Computed values

## GdIr2Ga2 in I4/mmm, tetragonal
AM05+U results
total magnetic moment per atom: 1.44 μ_B/atom

## CuSiSbS in R3m, rhombohedral
PET-OMAD-S (machine-learned potential) results
C44: 20.48 GPa
ν (Hill average): 0.303
speed of sound (longitudinal, polycrystalline): 4.706 km/s
polycrystalline transverse sound velocity: 2.502 km/s
θD from elastic constants: 300.5 K

## AgInCl4 in I-4, tetragonal, at 1.5 GPa
r2SCAN results
low-frequency dielectric constant: 5.8

## Cu2PbCl6 in R3
r2SCAN+D3(BJ) results
ρ: 4.133 g/cm3
mean distance to the closest neighbouring atom: 2.236 angstrom
lattice constant a: 6.471 angstrom
c-axis lattice parameter: 18.18 angstrom
mean Pb-site bond distance (CN = 6): 2.683 angstrom